First-principles data

formula	system	method	remark	result
bare molybdenum(110)	reaction MoCl5 → MoCl4* + Cl* at a full inhibitor layer of pinacolborane (bound by HBpin → BC6H12O2* + ½ H2; 2.6 per nm²), A = 1.54 nm², P = 10 Pa	transition-state theory on r2SCAN+rVV10	not checked against measurements; each molecule is taken to wait as the bound ion; from a constrained structure, not a true saddle; the top may be a constrained point on the way into the layer; with estimated vibrations	log10 of the reactive uptake coefficient at 400 °C 0.0
bare TiN(100) slab	reaction Ru(EtCp)2 → C14H17Ru* + H* (by C-H scission, on the surface's metal atoms; Ru(EtCp)2 = bis(ethylcyclopentadienyl)ruthenium) at a full inhibitor layer of phenylphosphonic acid (bound by PhPO3H2 → PC6H6O3* + ½ H2; 4.5 per nm²), A = 1.78 nm², P = 10 Pa	transition-state theory on r2SCAN+rVV10	not checked against measurements; from a constrained structure, not a true saddle; with estimated vibrations	log10 of the reactive uptake coefficient at 250 °C -32.3